DFT results

* rhombohedral LiZnAsO₄ (No. 146): HSE06 calculated band gap Eg 5.22 eV
* triclinic CuNi₇Ta₁₆O₄₈ (No. 2): r2SCAN+U V/N 11.3 A^3/atom
* monoclinic Ta₇S₁₂ (No. 12): r2SCAN+rVV10 (remark: the magnetic order is undecided) magnetic moment 0.03 Bohr magnetons per atom
* cubic Cd₃ZnSe₄ (No. 215): G0W0@r2SCAN (with r2SCAN's spin-orbit coupling added) calculated min. direct gap (G0W0, incl. SOC) 1.77 eV, calculated minimum direct gap minus fundamental gap from G0W0 with spin-orbit coupling 0.00 eV
* cubic MnNi₇ (No. 225): r2SCAN+rVV10 E_form -0.09 eV per atom
* orthorhombic ScNiSi (No. 62): r2SCAN+rVV10 E_form -0.92 eV per atom
* Ba3AlAs3 (Cmce): G0W0 with spin-orbit coupling calculated band gap Eg 1.49 eV
* MgIn2S4 (Fd-3m): r2SCAN+rVV10 D_calc 4.08 g/cm3, E_compound − E_competing phases -10 meV/atom, cohesive energy 3.82 eV per atom; vs lab value: density = 4.132 g/cm³ (spinel, X-ray density)